| formula | symmetry | system | functional | remark | result |
|---|---|---|---|---|---|
| CaAt2 | P-3m1 | +2% biaxial strain in the (0001) plane | r²SCAN+rVV10 | - | theoretical band gap 3.3 eV |
| LuCuAl4Ge2 | R-3m | - | PET-OMat-S (machine-learned potential) | - | bulk modulus 82 GPa |
| V7Ru | I4/mmm | - | MACE-MPA-0 (machine-learned potential) | without LO-TO splitting | highest zone-center phonon 279 cm-1 |
| In4Co6BiAu | P3m1 | - | MACE-MPA-0 (machine-learned potential) | - | formation energy 0.2 eV/atom |
| ordered In0.75Ga0.25P0.75Sb0.25 | Cm | - | HLE17 | - | reflectance at 589 nm 35.92 %; refractive index at 589 nm 3.841; extinction coefficient at 589 nm 0.736; refractive index at 193 nm 1.305; extinction coefficient at 193 nm 2.376 |
| tetragonal scheelite BiVO4 | I41/a | - | MS-PBEl | - | theoretical smallest direct gap 2.390 eV |
| TiCaN2 | I41/amd | - | hybrid DFT (HSE06) | doubtful | theoretical band gap 0.4 eV |
| AlNi2Pd2 | I4/mmm | - | PET-OMat-S (machine-learned potential) | - | lowest optical phonon at the zone centre (negative if imaginary) 109.5 cm⁻¹ |
| AgCl3 | R-3m | - | GW (G0W0@HSE06) | - | theoretical smallest direct gap 2.764 eV |
| BaCaPb4 | Pnma | +3% biaxial strain in the (010) plane | DFT (PBEsol) | - | volume 34 Å³/atom |
| ordered Zn0.5Hg0.5AsP | C2 | C2 order with 50% unlike pairs | DFT (PBEsol) | - | theoretical band gap 0.0 eV |
| Y4CNS2 | P2/m | +1.6% biaxial strain in the (001) plane, other dimensions held | DFT (r2SCAN) | - | theoretical band gap 0.0 eV |
| hexagonal GeSb4Te7 | P-3m1 | +4.5% shear strain between [0001] and [1-100] | SCAN0 | doubtful | theoretical smallest direct gap 1.087 eV |
| Mo15Ta | Pm-3m | +1% biaxial strain in the (001) plane | HSE12 | doubtful | energy relative to the unstrained cell 5.419 meV/atom |
| BiBr2I | C2/m | - | DFT (r2SCAN) | - | electron effective mass 0.69 m_e |
| SiSb4Se7 | P-3m1 | - | BEEF-vdW | without LO-TO splitting | highest zone-center phonon 241 cm-1 |